Calculations on γ-TiAl (P4/mmm) with r²SCAN yield a 1D u_rms(Ti) at 298 K of 0.071 angstrom and a 1D u_rms(Al) at 298 K of 0.074 angstrom.

Calculations on cubic RuTe2 (Pa-3) with r²SCAN + spin-orbit coupling (remark: The undoped crystal's own electrons and holes change the coefficient by 10 μV/K or more up to 10¹⁸ per cm³ at 300 K, up to 10²⁰ at 600 K and up to 10²¹ at 900 K, and the second set's often at heavier doping and lower temperature too. Those values, of which some even have their sign reversed, hang on the gap, and on giving electrons and holes the same relaxation time. r2SCAN usually makes a gap too narrow. HSE06 gives these bands a gap of 0.72 eV) yield an intrinsic thermopower at 300 K with a scattering rate proportional to the density of states of -395 uV/K, an intrinsic thermopower at 600 K with a scattering rate proportional to the density of states of -177 uV/K and an intrinsic thermopower at 900 K with a scattering rate proportional to the density of states of -119 uV/K.